Calculated properties

PBEsol run on CsLi2Sb (space group Pmmn) finished: G_VRH = 10.39 GPa, isotropic Young's modulus in the Voigt–Reuss–Hill (VRH) scheme = 25.86 GPa, ν_VRH = 0.244, longitudinal sound velocity vl (polycrystalline) = 2.909 km s⁻¹, vt (polycrystal) = 1.692 km s⁻¹, elastic-constant Debye temperature TD = 178.5 K
MACE-MPA-0 (machine-learned potential) run on tetragonal ordered Ba0.25Sr0.75SnO3 (space group P4/mmm) finished: G_VRH = 84.99 GPa, isotropic Young's modulus in the Voigt–Reuss–Hill (VRH) scheme = 211.4 GPa, C11 = 265.7 GPa, C12 = 74.70 GPa, C13 = 72.75 GPa, C33 = 265.3 GPa
PET-OMat-S (machine-learned potential) run on orthorhombic Al1 Co1 Ru1 (space group Cmcm) finished: G_VRH = 60.37 GPa, isotropic Young's modulus in the Voigt–Reuss–Hill (VRH) scheme = 163.1 GPa, ν_VRH = 0.351, longitudinal sound velocity vl (polycrystalline) = 5.747 km s⁻¹, vt (polycrystal) = 2.756 km s⁻¹, elastic-constant Debye temperature TD = 392.1 K
PET-OMat-S (machine-learned potential) run on HfAu5 (space group P-62m) finished: G_VRH = 34.92 GPa, isotropic Young's modulus in the Voigt–Reuss–Hill (VRH) scheme = 96.68 GPa, C11 = 216.1 GPa, C12 = 131.7 GPa, C13 = 92.27 GPa, C33 = 197.3 GPa
PET-OMAD-S (machine-learned potential) run on anti-NiAs-type niobium nitride finished: G_VRH = 171.7 GPa, isotropic Young's modulus in the Voigt–Reuss–Hill (VRH) scheme = 431.1 GPa, C11 = 505.0 GPa, C12 = 194.7 GPa, C13 = 178.6 GPa, C33 = 535.1 GPa [lab value: NbN (phase not stated): shear modulus = 156 GPa (isotropic average), Young's modulus = 493 GPa]
PET-OMAD-S (machine-learned potential) run on cubic Ru1 Sn1 (space group Pm-3m) finished: G_VRH = 72.74 GPa, isotropic Young's modulus in the Voigt–Reuss–Hill (VRH) scheme = 191.6 GPa, C11 = 288.1 GPa, C12 = 117.6 GPa, C44 = 65.44 GPa, ν_VRH = 0.317
PET-OMat-S (machine-learned potential) run on tetragonal Ag8 Sc1 Zr1 (space group P4/m) finished: G_VRH = 34.41 GPa, isotropic Young's modulus in the Voigt–Reuss–Hill (VRH) scheme = 92.51 GPa, maximum phonon frequency at Γ (simulation cell) = 204.0 1/cm, mixing enthalpy with respect to I4/m ZrAg4 and I4/m ScAg4 = -4.371 meV/atom, ν_VRH = 0.344, longitudinal sound velocity vl (polycrystalline) = 3.995 km s⁻¹
PET-OMat-S (machine-learned potential) run on hexagonal Au1 Ba2 Cu1 P2 (space group P-6m2) finished: G_VRH = 30.63 GPa, isotropic Young's modulus in the Voigt–Reuss–Hill (VRH) scheme = 78.29 GPa, C11 = 107.7 GPa, C12 = 39.22 GPa, C13 = 39.12 GPa, C33 = 82.86 GPa